Within HSE06 ΔSCF on r2SCAN geometries, Ga on Zr's site next to Ti on Zr's site in monoclinic ZrO2 (space group P21/c) (charge -1, atom: O with 1 Ti at 1.99 Å, 2 Zr at 2.15 to 2.21 Å and 1 Ga at 2.47 Å, 2.0 Å from the defect) (remark: such values missed their lab check) is found to have an O 1s XPS chemical shift vs. the equivalent site in the defect-free crystal of -0.61 eV and an O 1s BE shift referenced to the mean over O sites in the pristine host of -0.36 eV.
Within PBEsol ΔSCF on r2SCAN+rVV10 geometries, a surface O atom (bonded to Ga, and to Si of the adsorbate; level with the adsorbate-free surface's top heavy atom) beside the adsorbed product of the step O-H* + SiH3(NiPr2) → O-SiH3* + HNiPr2 on GaN(0001), with OH on three in four of the top Ga atoms and H2O on the rest (coverage 0.95 per nm²) (remark: its lab check passed, but had no case like this; the slab has an unscreened polarization field; the surface is metastable, as it has a lower form; the slab's own field lowers the top's lines by roughly 0.2 eV against the substrate's; the product may have lower forms) is found to have an O 1s core ionization energy (relative to the vacuum level of the surface with no adsorbate, calibrated using one experimental peak) of 535.63 eV.
the reaction CH2NH2* → CH2NH* + H* on Si/Ti-terminated Ti5Si3(0001) was studied in r2SCAN+rVV10//rev-vdW-DF2 (remark: not checked against measurements; run without spin, with rev-vdW-DF2's change with spin added; the program warned about an electronic state), where its surface reaction energy ΔE, each adsorbate in its own cell equals -0.95 eV.
the gas-phase ion-pair formation e⁻ + P(NH2)(NHtBu)2 → P(NH2)(NHtBu)⁻ + NHtBu⁺ (rearranged) + e⁻ was studied in PBE0-D3(BJ)//ωB97X-D3(BJ) (remark: not checked against measurements), where its 0 K thermochemical threshold energy equals 7.66 eV.
Sb substituting for Si at the coincidence interface of tetragonal MoSi<sub>2</sub>(110) with O-terminated α-quartz SiO<sub>2</sub>(0001) (one solute atom per 1.59 nm², matched at 9:7 surface cells, rotated by 19°, SiO2 strained by 4.4% and 4%) was studied in r²SCAN (remark: not checked against measurements; an idealized interface, with no sites tried inside the SiO2; the partner has distorted; the conductor would break within itself first; the fracture surfaces are metastable; the bare oxygen-rich face may have a lower form), where its E<sub>seg</sub>,FS (substitutional site in bulk MoSi<sub>2</sub>, solute on the MoSi<sub>2</sub> fracture surface, negative if favourable) equals -3.61 eV.
Within r²SCAN, Cl trapped at a vacancy of Ti in Ti2N (space group P42/mnm) (Cl next to 5 Ti and 4 N) (remark: rough, from a coarse k-mesh) is found to have a defect relaxation volume of 5.9 Å^3.
A C atom (in C12H33HfN4; bonded to 2 H, N and C; C-N 1.46 Å, C-C 1.52 Å; one of 2 alike) of reacted Hf(NEtMe)4 (turned into C12H33HfN4 (with H from the slab, on O)) on hydroxylated bixbyite In<sub>2</sub>O<sub>3</sub>(111) surface with 3.4 bridging OH groups per nm² (coverage 0.56 per nm²) was studied in r2SCAN ΔSCF on r2SCAN+rVV10 geometries (remark: its lab check passed, but had no case like this; other products may be lower), where its C 1s core ionization energy (relative to the vacuum level of the surface with no adsorbate, calibrated using one experimental peak) equals 289.96 eV.
The reaction O-AlH2(NEtMe2)* + H2O → O-AlH(OH)(NEtMe2)* + H2 (co-reactant's ligand exchange; following O-H* + AlH3(NEtMe2) → O-AlH2(NEtMe2)* + H2; the grafted Al is bonded to one O and one OH of the surface) on hydroxylated α-Al<sub>2</sub>O<sub>3</sub>(0001) surface (15.3 bridging OH nm⁻²) (1.37 nm² cell) was studied in HSE06-D3(BJ)//r2SCAN+rVV10 (remark: not checked against measurements; other bonds change too), where its ΔE<sub>rxn</sub> from the separated reactants to the separated products equals -1.14 eV, its ΔE<sub>rxn</sub> from the separated reactants to the adsorbed products, prior to desorption equals -1.25 eV and its desorption energy of the gas-phase product equals 0.11 eV.